Calculated properties

## Ba3O9TiZr2 (P-3m1, no. 164)
DFT (r2SCAN) results
rms displacement at 298 K (O, c): 0.086 Å
rms displacement at 298 K (O, perpendicular to c): 0.086 Å

## strontium diazenide (I4/mmm, no. 139)
DFT (r2SCAN) results
rms displacement at 298 K (Sr, c): 0.084 Å
rms displacement at 298 K (Sr, perpendicular to c): 0.091 Å
rms displacement at 298 K (N, c): 0.090 Å
rms displacement at 298 K (N, perpendicular to c): 0.106 Å